Calculated properties

Task: estimate the LDA result for AgGaO2 [P4/mmm] (remark: doubtful).
Answer: electronic density of states near the Fermi level (within about 0.2 eV) 0.235 states/eV per atom

Task: estimate the PBEsol result for tetragonal N3 Nb2 Zr1 [I4/mmm, tetragonal].
Answer: electronic density of states near the Fermi level (within about 0.2 eV) 0.406 states/eV per atom

Task: estimate the GFN1-xTB (tight binding) result for trigonal Mo1 Nb1 S3 Se1 [P3m1, trigonal] (under 1.5 GPa pressure).
Answer: electronic density of states near the Fermi level (within about 0.2 eV) 0.773 states/eV per atom

Q: What does PBE+SOC give for hexagonal Ge1 Pd6 Si2 [P-6, hexagonal] (ε_[0001] = -1%, uniaxial) (remark: doubtful: the k-mesh, or the interpolation on it, may be too coarse)?
A: The electronic density of states near the Fermi level (within about 0.2 eV) is 0.214 states/eV per atom.

Task: estimate the PBE result for hexagonal La2 Mo1 N4 V1 [P-6m2, hexagonal].
Answer: electronic density of states near the Fermi level (within about 0.2 eV) 0.394 states/eV per atom

Q: What does r2SCAN give for Al2Cu [P4/mmm]?
A: The electronic density of states near the Fermi level (within about 0.2 eV) is 0.264 states/eV per atom and the Fermi-surface average of v_F is 10.88 10⁵ m/s.

Task: estimate the PBE result for trigonal Co2 Ir1 [P-3m1, trigonal] (remark: not the ground state).
Answer: electronic density of states near the Fermi level (within about 0.2 eV) 1.294 states/eV per atom, Fermi-surface average of v_F 3.204 10⁵ m/s, spin polarisation in the vicinity of the Fermi level -17.03 % and largest local spin magnetic moment μ_spin 1.670 μ_B

Task: estimate the r2SCAN result for hexagonal La1 Zn2 [P6/mmm, hexagonal] ([1-100], [0001] shear strain component = +1.5%).
Answer: electronic density of states near the Fermi level (within about 0.2 eV) 0.999 states/eV per atom, Fermi-surface average of v_F 3.320 10⁵ m/s, E_strain 0.115 meV atom⁻¹ and τ_shear 0.140 GPa